Calculations on a (110) slab of Cd$_{4}$Te$_{2}$SeS (I$\bar{4}$) with r2SCAN+rVV10 yield an ionisation energy I at the semilocal level of 5.74 eV and a CBM depth below vacuum (semi-local functional) of 4.64 eV.